Calculated properties

crystal & symmetry & functional & result \\
\hline
IrCuAl6 & #187 & PET-OMat-S (machine-learned potential) & c44 26.88 GPa; ν_VRH 0.430 \\
BaSrPBr & #160 & RPA@r2SCAN & E_f -1.84 eV per atom \\